Calculated properties

Co2Zr9S6 [P-62m, #189] by DFT-r2SCAN -> site magnetic moment (max.) 1.00 Bohr magnetons, magnetic polarization J 0.00 T, absolute value of the spin polarization at E_F 0.00 %, energy by which FM order is favored over the best competing order -20 meV per magnetic atom
La4Sc4PSe10Br (1 0 -1) surface [P1, #1] by DFT-r2SCAN -> surface energy per unit area 0.58 J/m²
Ag7Hg(AsO4)(SO4)Te2 [P21, #4] by DFT-r2SCAN -> formation enthalpy -0.70 eV atom⁻¹
Zn4PS2I [I-42m], (101) surface by DFT-r2SCAN -> surface energy per unit area 0.36 J/m²
Na2Si2O3Se2 [P321, #150] by DFT-r2SCAN -> cell volume per atom 21.4 Å^3/atom
ZnNiB2O5 [P-1, #2] by DFT-PBEsol -> cell volume per atom 9.4 Å^3/atom
Ni11OsP4 [P1, #1] by DFT-r2SCAN -> bulk modulus K 230 GPa
Pb2Sc9N6S2 [P-3m1, #164] by DFT-r2SCAN -> shear modulus 85 GPa, elastic modulus 205 GPa
HfTiTaC2N [P63mc, #186], dilute Cu dopant by DFT-r2SCAN -> enthalpy of dissolution per Cu atom 2.63 eV, heat of solution of copper at its solubility limit 2.63 eV, V(cell with one Cu solute) − V(pristine cell) -2.4 Å³, heat of solution at saturation minus that from the element 0.00 eV
TlDy15O23(O2) [P1], (3-11) surface by DFT-r2SCAN -> surface energy per unit area 1.03 J/m²
InAlO3 [R-3, #148] by DFT-HSE06 -> magnetic moment 0.00 μB per atom
CaY2Be2Si2O10 [P21/c] by DFT-r2SCAN -> shear modulus 89 GPa, elastic modulus 221 GPa
Zr2Ti3N6 [C2/m] by DFT-PBEsol -> computed electronic band gap 0.00 eV
Mg2SeS [Pmma, #51] by DFT-r2SCAN -> cell volume per atom 22.7 Å^3/atom
copper strontium tin selenide [Ama2, #40], elements: metals by DFT-r2SCAN -> lowest energy change on exchanging the positions of two dissimilar atoms 1.41 eV
vanadium(III) sulfide [P21/m, #11] by DFT-r2SCAN -> site magnetic moment (max.) 1.62 Bohr magnetons, magnetic polarization J 0.00 T, energy by which FM order is favored over the best competing order -26 meV per magnetic atom